- B1 manganous oxide, (100) surface, MnO termination above MnO: r²SCAN+U surface energy 0.8 J/m²
- orthorhombic Ca2O4Ti (Pnma), vanadium at the Ti position: hybrid DFT (HSE06) transition level above valence band (+1/0) 3.40 eV, transition level below conduction band (+1/0) 2.43 eV, transition level above valence band (0/-1) 4.62 eV, transition level below conduction band (0/-1) 1.22 eV
- orthorhombic C2Ti3V (Imma), (010) surface, Ti termination above TiVC2: DFT (r2SCAN) tensile surface stress averaged over directions 1.3 N/m
- ZrP2S8 (P-4n2), (001) surface, ending in half a plane of S over P: r²SCAN+rVV10 surface energy 0.2 J/m²
- wurtzite BeO (P63mc), interstitial O: r²SCAN with HSE06 band edges (remark: further charges may be stable) unpaired electrons (charge +1) 1, unpaired electrons (charge 0) 0.00, unpaired electrons (charge -2) 0.00
- orthorhombic N4Ti6Zn (Cmcm), (010) surface, 2 Ti termination above Zn: DFT (r2SCAN) tensile surface stress averaged over directions 0.6 N/m
- La3SbO3 (C2/m), Sb vacancy, in the growth that favours it most: r²SCAN with HSE06 band edges formation energy with Fermi level at valence band top (charge +3) -0.18 eV, formation energy with Fermi level at valence band top (charge +2) -0.32 eV, formation energy with Fermi level at valence band top (charge +1) 0.11 eV
- bixbyite yttrium sesquioxide, diffusion of interstitial Al, q = +1: RPA+ on r²SCAN's orbitals (remark: this method missed its lab check) migration barrier (in all three dimensions) 0.83 eV
- monoclinic ordered Cd0.5Zn0.5Te (Cm), Te vacancy, Wyckoff 2a (0.31, 0, 0.32), at the chemical potential limit that most favors the defect: r²SCAN+rVV10 with HSE06 band edges (remark: further charges may be stable) formation energy with Fermi level in mid gap 1.96 eV
- MgZr3PdPt2In2 (Amm2), (131) surface, ending in Pd0.5In (out of PdIn) over Zr and, on the other side, ending in 0.5 Pd (out of PdIn) over 2 Pt: DFT (r2SCAN) mean surface energy 1.49 J/m², mean tensile surface stress averaged over directions 1.5 N/m
- BaLaAuSeS2 (Cmcm), N on Se's site, in the growth that favours it most: r²SCAN+rVV10 with HSE06 band edges formation energy with Fermi level in mid gap 3.58 eV
- rhombohedral Ca2MnPt3 (R-3m), (01-12) surface, half a plane of Ca termination above 2 Pt: DFT (r2SCAN) work function 3.2 eV
- rhombohedral Au2Sr3 (R-3), Sr vacancy diffusion, path: the easiest that leads in all three directions: r²SCAN on a learned potential's paths migration barrier in all three directions 1.09 eV
- monoclinic AgCrF4 (P21/c), (001) surface, F termination above F and AgCr, from the bulk band edges: hybrid DFT (HSE06) electron affinity 3.9 eV
- monoclinic ordered CuAlTe0.5Se1.5 (C2), (001) surface, Se termination above Al, from the bulk band edges: DFT (r2SCAN) ionization energy 5.4 eV
- monoclinic Br8Ca3Cu2 (C2/m): r²SCAN+rVV10 exfoliation energy 12.1 meV/Å², exfoliation energy 55 meV/atom, layer ionisation energy 6.00 eV, layer electron affinity 3.09 eV, layer thickness between outermost nuclei 3.35 Å
- orthorhombic MgSb2Sr2 (Cmc21), Li at the Mg position: hybrid DFT (HSE06) transition level above valence band (0/-1) 0.05 eV, transition level below conduction band (0/-1) 1.32 eV
- tetragonal F2Fe2OSe2Sr2 (I4/mmm), (101) surface, Sr termination above F, from the bulk band edges: DFT (r2SCAN) electron affinity 1.9 eV
- orthorhombic tungsten(IV) telluride (WTe2) (Pmn21), neutral Te vacancy, 2a position, fractional coordinates 0, 0.66, 0.09, tellurium-rich environment: r²SCAN+rVV10 unrelaxed formation energy 2.66 eV, change of net moment 0.0 μB
- MgZn3F8 (Cm), (100) surface, ending in F over Zn and 2 F, from the bulk band edges: hybrid DFT (HSE06) ionization energy 9.6 eV
- ZrO2 (P42/nmc), interstitial C: DD-RSH-CAM (remark: further charges may be stable) transition level above valence band (+4/+2) 4.36 eV, transition level below conduction band (+4/+2) 2.30 eV, transition level above valence band (+2/0) 4.65 eV, transition level below conduction band (+2/0) 2.01 eV
- AgZn3InS5 (P1), (021) surface, ending in AgZn3InS5 over S, from the bulk band edges: DFT (r2SCAN) electron affinity 4.4 eV
- orthorhombic LaMg2N4Nb (Pmn21), (110) surface, La termination above N: DFT (r2SCAN) outer atoms move out from slab middle (La) 0.13 Å
- triclinic Hf2N2O (P1), C at the O position, at (0.22, 0.74, 0.21), Wyckoff 1a: r²SCAN with HSE06 band edges (remark: further charges may be stable) transition level above valence band (+4/-2) 1.49 eV, transition level below conduction band (+4/-2) 1.68 eV
- monoclinic GeIrS3 (P21/m): r²SCAN+rVV10 layer work function 5.69 eV, layer thickness between outermost nuclei 5.68 Å, layer strain when freed 0.0 %, layer spacing in the crystal 8.62 Å, shortest contact between layers 3.61 Å
- β-gallium sesquioxide, Si-Fe pair (Si_Ga–Fe_Ga): PBE0 binding energy (positive if they attract) (Fe_Ga(+1) + Si_Ga(+1) → Fe_Ga–Si_Ga(+2)) -0.22 eV, binding energy (positive if they attract) (Fe_Ga(0) + Si_Ga(+1) → Fe_Ga–Si_Ga(+1)) 0.03 eV, binding energy (positive if they attract) (Fe_Ga(-1) + Si_Ga(+1) → Fe_Ga–Si_Ga(0)) 0.47 eV
- rhombohedral calcium carbodiimide (CaCN2) (R-3m), Ca vacancy: r²SCAN with HSE06 band edges transition level above valence band (-1/-2) 1.46 eV, transition level below conduction band (-1/-2) 3.36 eV
- low quartz (silicon(IV) oxide), K-Zr pair (K_i–Zr_Si): DFT (r2SCAN) (remark: the host may rearrange around Zr_Si–K_i(-1); Zr_Si–K_i(-1) may not be converged) metastable transition level above valence band (0/-1) 5.56 eV
- cubic NaPrTe2 (Fd-3m), (210) surface, Pr0.5Te0.5 (out of NaPrTe2) termination above NaPr0.5Te1.5 (out of NaPrTe2) and NaPrTe2: r²SCAN+rVV10 (remark: 4f levels left out) tensile surface stress averaged over directions 0.1 N/m
- triclinic BaO16V8 (P-1), (001) surface, half a plane of O termination above Ba and, on the other side, half a plane of O termination above 2 V: DFT (r2SCAN) mean surface energy 0.99 J/m², mean tensile surface stress averaged over directions -0.7 N/m
- orthorhombic O8RuTi3 (Immm), (101) surface, half a plane of O termination above half a plane of RuO2, half a plane of O and Ti: DFT (r2SCAN) moment within spheres of topmost atoms (Ru) 1.08 μB
- KLi2AsSe4 (I-42m), Mg on Li's site, in the growth that favours it most: r²SCAN+rVV10 with HSE06 band edges (remark: further charges may be stable) formation energy with Fermi level at valence band top (charge +1) -0.44 eV